First-principles data

| Compound | System | Functional | Remark | Result |
|---|---|---|---|---|
| a-Na2Si2O5 | reaction Si-O + H2O → Si-OH + H-O of one molecule with one Si-O bond, at one 1.56 Å bond picked as typical, with the attacked Si bonded to 4 O, and the leaving O to 1 Si and 3 Na at angles of 112°, 113° and 144° to the bond | r²SCAN+rVV10 | a learned potential made the glass; other bonds change too; includes a lasting rearrangement of the glass | ΔZPE of the pre-reaction complex (vs. free molecule + bare glass) 0.10 eV |
| In-Ga-Zn oxide (amorphous, 1:1:2 metal atomic ratio) | Ga atom (bonded to 4 O; 3.27 Å from the defect) at interstitial H (charge -1; as H on metal; nearest metals Zn at 1.7 Å, In at 1.9 Å, Zn at 3.2 Å, Ga at 3.3 Å and Ga at 3.3 Å) | r2SCAN meta-GGA | such values missed their lab check; a learned potential made the glass; usually not the lowest form at this charge | nuclear quadrupole coupling constant C_Q of ⁷¹Ga -8.1 MHz; electric-field-gradient (EFG) asymmetry η 0.52 |
| amorphous GaZnO_x (Ga/Zn = 1/5) | Zn atom (bonded to 4 O; 3.75 Å from the defect) at an O vacancy (charge +2; the missing O was bonded to 4 Zn; nearest metals Zn at 2.4 Å, Zn at 2.5 Å, Zn at 2.5 Å, Zn at 2.7 Å and Zn at 3.6 Å) | r2SCAN meta-GGA | not checked against measurements; a learned potential made the glass; without the cell's charged background, about 0.2 eV higher per unit of positive charge; with the core hole its sign may differ | Zn 1s XPS binding energy shift (initial-state approximation) referenced to the mean of all Zn sites in the defect-free film 0.35 eV; Zn 1s BE shift (initial state only, same atom, defective minus pristine) 0.44 eV |
| (100) surface of HfF4 | reaction Hf* + 4 F* + 2 SiH4(g) → Hf vacancy + HfH2F2(g) + 2 SiH3F(g) at a top Hf atom (originally bonded to 6 F), 1.52 nm² cell | ωB97M-V//r²SCAN+rVV10 | r2SCAN+rVV10 missed its lab check on which materials etch | energy change of the overall reaction per etched atom 5.67 eV |
| isolated neutral Kr–Au atom pair | lowest electronic state found, head-on collision, by centre-of-mass energy | scalar-relativistic Hartree-Fock | not checked against measurements | turning-point distance for a collision energy of 1000 eV 0.708 angstrom; turning-point distance for a collision energy of 3000 eV 0.517 angstrom |
| MeSH adsorbed on bare W(110) | coverage 0.88 per nm², intact | r²SCAN+rVV10 | at best metastable, as a reacted form is lower in r2SCAN+rVV10 | min. d(S–W), adsorbate S to surface W 2.43 angstrom; maximum adsorption-induced S–H bond length change 0.020 angstrom; maximum adsorption-induced S–C bond length change 0.010 angstrom; maximum adsorption-induced C–H bond length change 0.003 angstrom |
| Mg-doped zinc-blende ZnO (50% of cations replaced) | stress-free, one quasi-random Zn24Mg24O48 cell | r2SCAN meta-GGA | the same calculation in HSE06 missed its lab check | computed energy gap (counting any defect levels) 2.40 eV |
| bare monoclinic HfO2(-111) | reaction Hf* + TaCl5(g) → [1 Ta in Hf's place, with 1 Cl adsorbed]* + HfCl4(g) at a top Hf atom (originally bonded to 6 O), 1.31 nm² cell | ωB97M-V//r²SCAN+rVV10 | not checked against measurements | ΔE_rxn of the conversion -1.45 eV |
| tetragonal (P42/nmc) HfO2 with Ti on 6.25% of the cation sites | clamped to the polar phase's (111) plane at -3% biaxial strain, in its own lowest orientation, one quasi-random Hf30Ti2O64 cell | r²SCAN+rVV10 | the tetragonal cell is distorted, and is tetragonal only on average | effective number of nearest neighbors of Ti 4.6; average bond distance of Ti to its bonded neighbors 1.917 angstrom; effective number of nearest neighbors of Hf 6.3; average bond distance of Hf to its bonded neighbors 2.117 angstrom; effective number of nearest neighbors of O 3.1; average bond distance of O to its bonded neighbors 2.103 angstrom |
| an O vacancy near the interface of SiO2 on the polar faces of Al0.25Ga0.75N | 1.0 Å into the amorphous SiO2 from interface 1, the metal face, (0001), of Al0.25Ga0.75N against SiO2, total charge 0, reaction: the O vacancy + H2 → 2 H on its cations | RPBE | one path at one site in one model; not checked against measurements | ΔE_TS vs. neutral site + H2(g) 1.25 eV; FS energy referenced to the separated reactants, neutral site and gas-phase H2 0.01 eV |
| the first transition state in the aqueous oxidation of the Ge-Ge bond of GeH(GeH3)F-GeH3 (a cluster model of germanium) by peracetic acid | 3 further explicit waters, etchant at 1 mol/L, multistep oxidation; at this point: Ge-O forms and 2 H transfers | B3LYP-D4/C-PCM | - | Ge–Ge_LG distance (LG: leaving group) 2.438 angstrom; modulus of the imaginary frequency ω_i 515 cm-1; incipient Ge–O bond length 2.284 angstrom; angle between the forming bond and the leaving-group bond 87 ° |
| TiSi2(131) surface step SiH2F2(ad) → SiHF2(ad) + H(ad) (Strukturbericht C54, Si/Ti-terminated, cell edges a < b < c) | - | r²SCAN+rVV10//rev-vdW-DF2 | not checked against measurements | energy change of the surface reaction, each species adsorbed on its own -0.54 eV |
| clean Rh(111) | reaction Br* + H* → HBr (ligand's removal by adsorbed hydrogen; following HBr → Br* + H*), 0.99 nm² cell | rev-vdW-DF2//r²SCAN+rVV10 | not checked against measurements; its electronic state is in doubt; r2SCAN+rVV10's magnetism here may be an artefact; the products lie above the transition state; the saddle covers only part of the step | energy barrier 0.15 eV; overall energy barrier including desorption (largest rise from any state to a later one) 2.22 eV |
| the product complex of the gas-phase protolysis Ru(EtCp)(dmpd) + N2H4 → Ru(NH2NH)(EtCp) + Hdmpd | singlet; Hdmpd: 2,4-dimethyl-1,3-pentadiene, dmpd: 2,4-dimethylpentadienyl | ωB97M-V//ωB97X-D3(BJ) | not checked against measurements | relative enthalpy ΔH at 298 K (isolated reactants taken as zero) 44.9 kJ/mol |
| a shorted capacitor of wurtzite AlN (0001) between V-ended VN(111) electrodes | 8 cation planes thick, rock-salt VN strained to fit the film, abrupt single-domain model, at the interface that the polarization points toward | r²SCAN+rVV10 | not checked against measurements; the electrode is strained by up to 5.6%; an electrode reconstructed | distance between the film's outermost cation plane and the first electrode plane 2.54 angstrom; interface-plane rumpling on the electrode side 0.43 angstrom; Bader charge per unit area of the electrode half nearer the interface -1.50 e/nm²; mean Bader charge on the outermost nitrogen atoms of the film -2.41 e; maximum protrusion of film nitrogen beyond the film's outermost cations -0.61 angstrom |
| ion-pair production in the gas phase (e + AlH(NH2) → AlH⁺ + NH2⁻ + e) | - | r²SCAN-D4//ωB97X-D3(BJ) | not checked against measurements | thermochemical threshold E_th(0 K) 10.74 eV |
| Si (silicon) | vacancy–F defect pair (V(Si)–F(i)), net spin 1 μB at charge 0 and 2 μB at charge -1 | HSE06 hybrid DFT | the spin is unsure; the carrier changes its orbital on the way; such barriers missed their lab check, and real ones can be far lower | classical electron capture barrier at charge 0 from the configuration coordinate diagram 0.00 eV; activation barrier for capture of an electron at charge 0, Marcus model 0.00 eV; ΔE_b for h⁺ capture (Marcus), initial charge state -1 0.70 eV |
| gas-phase dissociation TiCpF3 → TiCpF2 + F | - | PBE0-D3(BJ)//ωB97X-D3(BJ) | not checked against measurements | bond cleavage energy at 0 K 5.18 eV |
| isolated neutral Be–La atom pair | lowest electronic state found, relative to the separate atoms | scalar-relativistic CCSD(T) | not checked against measurements | interaction energy ΔE_int at 1.6 Å 5.648 eV; interaction energy ΔE_int at 2 Å 1.103 eV; interaction energy ΔE_int at 2.2 Å 0.161 eV; interaction energy ΔE_int at 2.4 Å -0.279 eV |
| isolated neutral Al–Tl atom pair | lowest electronic state found, head-on collision, by centre-of-mass energy | scalar-relativistic r²SCAN | not checked against measurements | turning-point distance for a collision energy of 300 eV 0.821 angstrom; turning-point distance for a collision energy of 1000 eV 0.575 angstrom; turning-point distance for a collision energy of 3000 eV 0.3997 angstrom |
| amorphous In-Ga-Zn oxide (In:Ga:Zn = 1:4:1) | Ga atom (bonded to 4 O at 1.83 to 1.96 Å), defect-free, quenched sample 2 | LAK on r²SCAN geometries | such values missed their lab check; a learned potential made the glass | nuclear quadrupole coupling constant C_Q of ⁷¹Ga 22.8 MHz |
| polar orthorhombic (Pca21) ZrO2 with Sn on 6.25% of the cation sites and uncompensated vacancies on 1.56% of the O sites | stress-free, one quasi-random Zr30Sn2O63 cell | r²SCAN+rVV10 | - | effective number of nearest neighbors of Sn 5.8; average bond distance of Sn to its bonded neighbors 2.198 angstrom; effective number of nearest neighbors of Zr 6.6; average bond distance of Zr to its bonded neighbors 2.143 angstrom; effective number of nearest neighbors of O 3.4; average bond distance of O to its bonded neighbors 2.143 angstrom |
| a-Al2O3 (7.2 OH/nm²) | reaction GeH4 → GeH3* + H* (with the H going to the surface's O), 1.11 nm² cell, gas at 10 Pa | transition-state theory on rev-vdW-DF2//r²SCAN+rVV10 | this method missed its lab check on sticking probabilities; includes a surface proton's move; one patch of a glass that a learned potential made; the product can fall back, so it assumes a further step that takes 1 s; the slab has a lower form; with estimated vibrations | log10 of the net turnover frequency in s⁻¹ at 150 °C, neglecting competing reactions -13.9; log10 of the net turnover frequency in s⁻¹ at 250 °C, neglecting competing reactions -13.5; log10 of the net turnover frequency in s⁻¹ at 350 °C, neglecting competing reactions -13.2; log10 of the net turnover frequency in s⁻¹ at 450 °C, neglecting competing reactions -12.9 |
| the gas-phase dissociative electron attachment e⁻ + Mo(NtBu)2Br2 → Mo(NtBu)Br2⁻ + NtBu | - | ωB97M-V//ωB97X-D3(BJ) | not checked against measurements; the double hybrid and the other functionals disagree; a ground state's spin is unsure | thermochemical threshold E_th(0 K) 2.49 eV |